Calculated properties

We ran DFT (PBEsol) on AuSb$_3$O$_6$ [P2/m] (with the lattice vectors of AuBi$_3$O$_6$) and found that its shear modulus (Hill average) is 24.71 GPa, its Young's modulus (Hill average) is 66.18 GPa, its Poisson's ratio (Hill average) is 0.339, its longitudinal speed of sound in a polycrystal is 3.765 km/s, its transverse speed of sound in a polycrystal is 1.856 km/s and its elastic Debye temperature is 250.2 K.
We ran MACE-MPA-0 (machine-learned potential) on La$_2$RhGa$_4$Ge$_2$ [I4/mmm] and found that its shear modulus (Hill average) is 43.91 GPa, its Young's modulus (Hill average) is 109.2 GPa, its elastic constant C11 is 135.2 GPa, its elastic constant C12 is 40.99 GPa, its elastic constant C13 is 40.52 GPa and its elastic constant C33 is 125.8 GPa.
When Cs2LiBiCl6 [Fm-3m] is calculated with DFT (PBEsol), the shear modulus (Hill average) is 11.78 GPa, the Young's modulus (Hill average) is 30.18 GPa, the elastic constant C11 is 38.73 GPa, the elastic constant C12 is 15.05 GPa and the elastic constant C44 is 11.74 GPa.
When MgAgZn$_2$Te$_4$ [Ama2] (with the lattice vectors of MgAgZn$_2$Se$_4$) is calculated with PET-OMat-S (machine-learned potential), the shear modulus (Hill average) is 15.23 GPa, the Young's modulus (Hill average) is 42.10 GPa, the Poisson's ratio (Hill average) is 0.382, the longitudinal speed of sound in a polycrystal is 3.540 km/s, the transverse speed of sound in a polycrystal is 1.548 km/s and the elastic Debye temperature is 177.4 K.
When Ta$_3$ZnN [Cmcm] is calculated with SevenNet-l3i5 (machine-learned potential), the shear modulus (Hill average) is 62.56 GPa, the Young's modulus (Hill average) is 169.2 GPa, the Poisson's ratio (Hill average) is 0.352, the longitudinal speed of sound in a polycrystal is 4.405 km/s, the transverse speed of sound in a polycrystal is 2.103 km/s and the elastic Debye temperature is 288.0 K.
We ran SevenNet-0+D3(BJ) (machine-learned potential) on GaAl$_2$Se$_3$ [C2/m] and found that its shear modulus (Hill average) is 8.94 GPa, its Young's modulus (Hill average) is 23.61 GPa and its Poisson's ratio (Hill average) is 0.320.
We ran PET-OMat-S (machine-learned potential) on Cr2Fe [Cmcm] and found that its shear modulus (Hill average) is 98.26 GPa, its Young's modulus (Hill average) is 245.1 GPa, its energy relative to the Fmmm structure is 38.88 meV/atom, its Poisson's ratio (Hill average) is 0.247, its longitudinal speed of sound in a polycrystal is 6.146 km/s and its transverse speed of sound in a polycrystal is 3.562 km/s.
We ran MACE-MPA-0 (machine-learned potential) on Ru$_4$CuAl$_5$ [P4/mmm] and found that its shear modulus (Hill average) is 104.8 GPa, its Young's modulus (Hill average) is 260.9 GPa, its elastic constant C11 is 315.5 GPa, its elastic constant C12 is 99.77 GPa, its elastic constant C13 is 101.9 GPa and its elastic constant C33 is 298.5 GPa.
When Ir$_2$Sn [Pnma] is calculated with SevenNet-0 (machine-learned potential), the shear modulus (Hill average) is 31.01 GPa, the Young's modulus (Hill average) is 88.58 GPa, the Poisson's ratio (Hill average) is 0.428, the longitudinal speed of sound in a polycrystal is 3.818 km/s, the transverse speed of sound in a polycrystal is 1.353 km/s and the elastic Debye temperature is 180.0 K.
We ran MACE-MPA-0 (machine-learned potential) on Pb$_2$Hg$_2$SeTe$_3$ [Cm] and found that its shear modulus (Hill average) is 10.84 GPa, its Young's modulus (Hill average) is 29.19 GPa, its Poisson's ratio (Hill average) is 0.346, its longitudinal speed of sound in a polycrystal is 2.487 km/s, its transverse speed of sound in a polycrystal is 1.207 km/s and its elastic Debye temperature is 122.7 K.
When Pt$_3$IrGe$_4$ [C2/m] is calculated with MACE-MPA-0 (machine-learned potential), the shear modulus (Hill average) is 28.41 GPa, the Young's modulus (Hill average) is 79.77 GPa, the Poisson's ratio (Hill average) is 0.404, the longitudinal speed of sound in a polycrystal is 3.680 km/s, the transverse speed of sound in a polycrystal is 1.476 km/s and the elastic Debye temperature is 193.6 K.
When Ti$_3$Fe$_8$Al [P3m1] is calculated with MACE-MPA-0 (machine-learned potential), the shear modulus (Hill average) is 68.43 GPa, the Young's modulus (Hill average) is 172.1 GPa, the elastic constant C11 is 213.3 GPa, the elastic constant C12 is 70.02 GPa, the elastic constant C13 is 65.25 GPa and the elastic constant C33 is 238.9 GPa.